Calculated properties

Compound	Space group	Case	Theory	Remark	Result
trigonal Sn$_{2}$S$_{3}$Se	P3m1	ε$_{biax}$ = -2.4% in the (0001) plane	PBE+D3(BJ)	-	directional harmonic mean hole mass ⟨1/m$_{h}$*⟩⁻¹ 0.465 m_0; strain energy E$_{s}$ 12.81 meV per atom; avg. in-plane stress (+ = tension) -3.755 GPa
Mo$_{2}$SeS$_{3}$	-	isolated sheet, uniaxial ε = +1.2% along the shortest lattice translation	GLLB-SC	-	directional harmonic mean hole mass ⟨1/m$_{h}$*⟩⁻¹ 0.565 m_0
tetragonal CaLaAlO$_{4}$	I4mm	-	PBEsol	-	directional harmonic mean hole mass ⟨1/m$_{h}$*⟩⁻¹ 1.402 m_0; G$_{VRH}$ 91.51 GPa; E$_{Hill}$ 232.3 GPa; elastic tensor component C$_{11}$ 281.2 GPa; elastic tensor component C$_{12}$ 93.70 GPa
monoclinic GeSi$_{3}$O$_{8}$	C2	pressure: 9 GPa	PBEsol	-	directional harmonic mean hole mass ⟨1/m$_{h}$*⟩⁻¹ 1.691 m_0
orthorhombic GeSc$_{2}$Te$_{4}$	Cccm	-	PBE	-	directional harmonic mean hole mass ⟨1/m$_{h}$*⟩⁻¹ 0.315 m_0; energy relative to the ordered I-4m2 structure 11.47 meV per atom
monoclinic zirconia	P2$_{1}$/c	ε$_{biax}$ = +1.5% in the (001) plane	LDA	doubtful	directional harmonic mean hole mass ⟨1/m$_{h}$*⟩⁻¹ 2.242 m_0
monoclinic rubidium hydroxide	P2$_{1}$/m	ε$_{biax}$ = -0.75% in the (010) plane	PBEsol	doubtful	directional harmonic mean hole mass ⟨1/m$_{h}$*⟩⁻¹ 1.850 m_0
B2NP	R3m	-	PBE	-	directional harmonic mean hole mass ⟨1/m$_{h}$*⟩⁻¹ 0.302 m_0; G$_{VRH}$ 182.9 GPa; E$_{Hill}$ 426.8 GPa; elastic tensor component C$_{11}$ 424.9 GPa; elastic tensor component C$_{12}$ 99.69 GPa
trigonal SrMg$_{2}$SnH$_{8}$	P-3m1	-	optB88-vdW	-	directional harmonic mean hole mass ⟨1/m$_{h}$*⟩⁻¹ 0.707 m_0
monoclinic In$_{7}$BP$_{6}$As$_{2}$	Pm	-	RPBE	-	directional harmonic mean hole mass ⟨1/m$_{h}$*⟩⁻¹ 0.118 m_0
cubic CsNaSe	F-43m	-	PBE	doubtful	directional harmonic mean hole mass ⟨1/m$_{h}$*⟩⁻¹ 2.360 m_0
orthorhombic Sr$_{2}$ZrTiO$_{6}$	Pmna	-	optB86b-vdW	doubtful	directional harmonic mean hole mass ⟨1/m$_{h}$*⟩⁻¹ 8.751 m_0
Sr2HfTiO6	Amm2	-1.2% uniaxial strain along [100]	PBEsol	-	directional harmonic mean hole mass ⟨1/m$_{h}$*⟩⁻¹ 1.297 m_0; strain energy E$_{s}$ 1.696 meV per atom; uniaxial stress (+ tensile, − compressive) -3.344 GPa
HfPtS2Se2	P3m1	+2% uniaxial strain along [1-100]	PBE+D3(BJ)	doubtful: the gap is so narrow that the bands may be inverted	directional harmonic mean hole mass ⟨1/m$_{h}$*⟩⁻¹ 0.915 m_0
rhombohedral InGaO$_{3}$	R32	-	LDA	doubtful	directional harmonic mean hole mass ⟨1/m$_{h}$*⟩⁻¹ 2.039 m_0
rhombohedral lithium bismuthate	R-3c	-	PBEsol	doubtful	directional harmonic mean hole mass ⟨1/m$_{h}$*⟩⁻¹ 2.630 m_0
LaScO3	P3m1	on the lattice of LaLuO3	PBEsol	doubtful	directional harmonic mean hole mass ⟨1/m$_{h}$*⟩⁻¹ 7.638 m_0
TaNbO5	Pmc21	-	r2SCAN	-	directional harmonic mean hole mass ⟨1/m$_{h}$*⟩⁻¹ 1.724 m_0
monoclinic Sn$_{3}$Ge$_{2}$SiN$_{8}$	Pm	under uniaxial strain of +1.5% in the [100] direction, other dimensions fixed	RPBE	doubtful	directional harmonic mean hole mass ⟨1/m$_{h}$*⟩⁻¹ 1.886 m_0
rhombohedral arsenic triiodide	R-3	-	rev-vdW-DF2	-	directional harmonic mean hole mass ⟨1/m$_{h}$*⟩⁻¹ 0.952 m_0
Ga2AlN3	P3m1	+3% biaxial strain in the (0001) plane, other dimensions held	PBE	-	directional harmonic mean hole mass ⟨1/m$_{h}$*⟩⁻¹ 0.441 m_0; strain energy E$_{s}$ 26.96 meV per atom; avg. in-plane stress (+ = tension) 12.05 GPa
GeSi2N4	Pm	-	GFN1-xTB (tight binding)	-	directional harmonic mean hole mass ⟨1/m$_{h}$*⟩⁻¹ 1.956 m_0
tetragonal Pb$_{2}$SSe	P4/nmm	-	revTPSS	-	directional harmonic mean hole mass ⟨1/m$_{h}$*⟩⁻¹ 0.127 m_0
trigonal YAlN$_{2}$	P3m1	-	PBE	-	directional harmonic mean hole mass ⟨1/m$_{h}$*⟩⁻¹ 1.992 m_0
orthorhombic InB$_{3}$N$_{4}$	Imm2	-	r2SCAN+D3(BJ)-ATM	doubtful: the gap is so narrow that the bands may be inverted	directional harmonic mean hole mass ⟨1/m$_{h}$*⟩⁻¹ 0.543 m_0
trigonal Pb$_{3}$Hg$_{3}$Sb$_{2}$WO$_{14}$	P321	-	r2SCAN	-	directional harmonic mean hole mass ⟨1/m$_{h}$*⟩⁻¹ 1.552 m_0
SnSi2Ge3	Cc	+1.5% biaxial strain in the (001) plane	r2SCAN+rVV10	-	directional harmonic mean hole mass ⟨1/m$_{h}$*⟩⁻¹ 0.109 m_0
GeSi2O6	C222	-1% uniaxial strain along [001]	GLLB-SC	doubtful	directional harmonic mean hole mass ⟨1/m$_{h}$*⟩⁻¹ 3.271 m_0
Ta2O5	Cmmm	-1.5% biaxial strain in the (010) plane, other dimensions held	PBEsol	-	directional harmonic mean hole mass ⟨1/m$_{h}$*⟩⁻¹ 1.984 m_0; strain energy E$_{s}$ 12.21 meV per atom; avg. in-plane stress (+ = tension) -9.786 GPa
monoclinic Mo$_{4}$SSe$_{3}$Te$_{4}$	Pm	-	r2SCAN+rVV10	-	directional harmonic mean hole mass ⟨1/m$_{h}$*⟩⁻¹ 1.098 m_0
Pb2ZrSnO6	Fm-3m	-	PW91	doubtful	directional harmonic mean hole mass ⟨1/m$_{h}$*⟩⁻¹ 1.621 m_0
cubic sodium tungstate	Fd-3m	-	PBEsol	-	directional harmonic mean hole mass ⟨1/m$_{h}$*⟩⁻¹ 4.211 m_0